Computed values

Formula & System & Method & Remark & Result \\
\hline
hydroxylated wz-ZnO(0001) slab with a bridging OH surface density of 5.6 nm⁻² & reaction O-H* + Hf(NMe2)4 → O-Hf(NMe2)3* + HNMe2 (Hf(NMe2)4 = tetrakis(dimethylamido)hafnium) at a full inhibitor layer of (dimethylamino)trimethylsilane (bound by SiMe3(NMe2) + H* → SiC3H9* + C2H7N; 2.8 per nm²), less one molecule per cell,, simulation cell cross-section 1.44 nm² & r2SCAN+rVV10 & other bonds change too; the polar slab has an unscreened field & reacting H-N distance at the transition state 1.41 Å; reacting Hf-O distance at the transition state 2.08 Å; reacting O-H distance at the transition state 1.12 Å; reacting Hf-N distance at the transition state 3.28 Å \\
amorphous Si2N2O with 1.7 NH2, 3.4 OH and 3.4 NH per nm² & reaction N-H* + Hf(NMe2)4 → N-Hf(NMe2)3* + HNMe2 (Hf(NMe2)4 = tetrakis(dimethylamido)hafnium) at a full inhibitor layer of (dimethylamino)trimethylsilane (bound by SiMe3(NMe2) + H* → SiC3H9* + C2H7N; 2.5 per nm²), less one molecule per cell,, 1.18 nm² cell & r2SCAN+rVV10 & one patch of a glass that a learned potential made; the slab has a lower form & reacting H-N distance at the transition state (shorter of two) 1.28 Å; reacting H-N distance at the transition state (longer of two) 1.32 Å; reacting Hf-N distance at the transition state (shorter of two) 2.21 Å; reacting Hf-N distance at the transition state (longer of two) 2.70 Å \\